{"compound": "I4/mmm Ca4Bi2O(001) on Pm-3m K3AuO(100)", "method": "r²SCAN+rVV10", "shortest distance across [Å]": 2.09}
{"compound": "Fm-3m Co2MnAl(110) on F-43m LiAlSi(110)", "method": "r²SCAN+rVV10", "shortest distance across [Å]": 2.40, "interface dipole [eV]": 0.85}
{"compound": "hexagonal BN(0001) covered by LaMg₃(111)", "method": "r²SCAN+rVV10", "shortest distance across [Å]": 2.95, "interface dipole [eV]": 0.49}
{"compound": "In₂Si₂O₇(110) covered by RuB₂(001)", "method": "r²SCAN+rVV10", "shortest distance across [Å]": 2.01, "interface dipole [eV]": -1.65}
{"compound": "P4/mcc NbTe4(110) on I-42m Cu2CdSnTe4(101)", "method": "r²SCAN+rVV10", "shortest distance across [Å]": 2.86, "interface dipole [eV]": -0.97}
{"compound": "Pm-3m NdZn(110) on Pbcn CaB2O4(001)", "method": "r²SCAN+rVV10", "shortest distance across [Å]": 2.44, "interface dipole [eV]": 1.13}
{"compound": "I4/m Ta4N5(100) on P-4m2 InGaSb2(001) [zincblende (100)]", "method": "r²SCAN+rVV10", "shortest distance across [Å]": 2.85, "interface dipole [eV]": -0.57}
{"compound": "P-6m2 MoP(10-11) on P41212 SiO2(101)", "method": "r²SCAN+rVV10", "shortest distance across [Å]": 2.04, "interface dipole [eV]": -3.32}
{"compound": "La₂O₂Se(0001) covered by Cu₃Au(111)", "method": "r²SCAN+rVV10", "shortest distance across [Å]": 2.05, "interface dipole [eV]": 1.70}
{"compound": "ZrSiO₄(110) covered by TiC(100)", "method": "r²SCAN+rVV10", "shortest distance across [Å]": 2.15, "interface dipole [eV]": -0.27}
{"compound": "P-6m2 TaN(10-10) on P-4m2 InGaSb2(100) [zincblende (110)]", "method": "r²SCAN+rVV10", "shortest distance across [Å]": 2.00, "interface dipole [eV]": 1.33}
{"compound": "P6/mmm HfB2(0001) on P-3m1 CaCd2Sb2(0001)", "method": "r²SCAN+rVV10", "shortest distance across [Å]": 2.89, "interface dipole [eV]": 0.97}
{"compound": "ZnF₂(100) covered by Ga(100)", "method": "r²SCAN+rVV10", "shortest distance across [Å]": 2.46, "interface dipole [eV]": -0.33}
{"compound": "FeP₂(001) covered by Cu₂GeTe₃(121)", "method": "r²SCAN+rVV10", "shortest distance across [Å]": 2.33, "interface dipole [eV]": -0.35}
{"compound": "Pm-3m Ti3AlC(111) on Fd-3m Si(111)", "method": "r²SCAN+rVV10", "shortest distance across [Å]": 2.48}
{"compound": "RhF₃(011̄2) covered by SrPd₂(111)", "method": "r²SCAN+rVV10", "shortest distance across [Å]": 2.21, "interface dipole [eV]": -5.05}
{"compound": "RbCaF₃(100) covered by Sb₂Te(0001)", "method": "r²SCAN+rVV10", "shortest distance across [Å]": 3.41, "interface dipole [eV]": 0.13}
{"compound": "P-3m1 PtSe2(0001) on P21/c ZrO2(110)", "method": "r²SCAN+rVV10", "shortest distance across [Å]": 2.85, "interface dipole [eV]": -0.10}
{"compound": "Y₂Ge₂O₇(001) covered by SrO₂(001)", "method": "r²SCAN+rVV10", "shortest distance across [Å]": 2.27}
{"compound": "P6/mmm MgB2(10-10) on C2/c Y2SiO5(20-1)", "method": "r²SCAN+rVV10", "shortest distance across [Å]": 1.46, "interface dipole [eV]": 1.75}
{"compound": "LaLuO₃(100) covered by Nb(110)", "method": "r²SCAN+rVV10", "shortest distance across [Å]": 2.17, "interface dipole [eV]": 2.60}
{"compound": "Bi₂Se₃(0001) covered by monoclinic MoO₂(010)", "method": "r²SCAN+rVV10", "shortest distance across [Å]": 3.03, "interface dipole [eV]": 0.42}
{"compound": "In₂O₃(100) covered by Rh(100)", "method": "r²SCAN+rVV10", "shortest distance across [Å]": 1.91}
{"compound": "cubic HfO₂(110) covered by HoS(100)", "method": "r²SCAN+rVV10", "shortest distance across [Å]": 2.09, "interface dipole [eV]": 0.65}